Within PET-MAD-S 1.6 (machine-learned potential), Ge_Si[0] in rhombohedral CdGe₂Li₂Si in R3m, rhombohedral (supercell size: 24 atoms, reference: pure elements) is found to have a defect formation enthalpy ΔHf of -0.26 eV.
Within PBE+D3(BJ), Bi_Sb[0] in rhombohedral BiSbSe₂Te in R3m, rhombohedral (supercell size: 35 atoms, reference: pure elements) is found to have a defect formation enthalpy ΔHf of -0.31 eV.